Compound; System; Theory; Remark; Result
bare silicon (100) with p(2×2) dimer buckling; one impact of a neutral 25 eV Ar atom, incident along the normal, on a line that passes 1.79 Å from Si at the top and 0.84 Å from Si 1.4 Å below the top, slab at 0 K, at the moment of the greatest force on the projectile; r²SCAN molecular dynamics; one trajectory, not a mean; "force F exerted on the projectile 17.8 eV/Å; separation between the projectile and its nearest Si neighbour 1.75 Å; height of the topmost host atom minus that of the projectile 0.26 Å; E_kin,proj 12.90 eV"
bare monoclinic HfO2(-111); one impact of a neutral 35 eV Ar atom, incident along the normal, aimed at a point 0.1 Å from the highest atom, which is O, on a line that passes 0.10 Å from O at the top and 1.82 Å from Hf 0.9 Å below the top, slab at 0 K, at the moment of the greatest force on the projectile; r²SCAN molecular dynamics; one trajectory, not a mean; "force F exerted on the projectile 34.3 eV/Å; separation between the projectile and its nearest O neighbour 1.49 Å; height of the topmost host atom minus that of the projectile -1.01 Å; E_kin,proj 11.29 eV"
pristine Pt(111); one impact of a neutral 6.8 eV Xe atom, at peak projectile force in an impact at 45° to the surface normal on a slab at 0 K, incoming line at perpendicular distances of 0.92 and 1.05 Å from two uppermost Pt atoms; r²SCAN molecular dynamics; one trajectory, not a mean; "force F exerted on the projectile 14.1 eV/Å; separation between the projectile and its nearest Pt neighbour 2.12 Å; height of the topmost host atom minus that of the projectile -1.95 Å; E_kin,proj 2.40 eV"
pristine W(100); one impact of a neutral 25 eV He atom, incident along the normal, on a line that passes 0.19 Å from W 1.5 Å below the top and 0.21 Å from W 4.7 Å below the top, slab at 0 K, at the moment of the greatest force on the projectile; r²SCAN molecular dynamics; one trajectory, not a mean; "force F exerted on the projectile 98.5 eV/Å; separation between the projectile and its nearest W neighbour 1.01 Å; height of the topmost host atom minus that of the projectile 0.53 Å; E_kin,proj 1.43 eV"
amorphous SiO2 with 1.4 free OH per nm²; one impact of a neutral 50 eV Ar atom, incident at 75° from the normal, on a line that passes 1.57 Å from O 0.6 Å below the top and 1.87 Å from O 0.4 Å below the top, slab at 0 K, at the moment of the greatest force on the projectile; r²SCAN molecular dynamics; "one trajectory, not a mean; a learned potential made the glass"; "force F exerted on the projectile 15.9 eV/Å; separation between the projectile and its nearest O neighbour 1.84 Å; height of the topmost host atom minus that of the projectile -0.89 Å; E_kin,proj 43.17 eV"
bare Cu(111); one impact of a neutral 25 eV Ar atom, incident along the normal, aimed at a point 0.1 Å from the highest Cu atom, on a line that passes 0.10 Å from Cu at the top and 1.36 Å from Cu 2.1 Å below the top, slab at 0 K, at the moment of the greatest force on the projectile; r²SCAN molecular dynamics; one trajectory, not a mean; "force F exerted on the projectile 67.7 eV/Å; separation between the projectile and its nearest Cu neighbour 1.39 Å; height of the topmost host atom minus that of the projectile -1.29 Å; E_kin,proj 5.16 eV"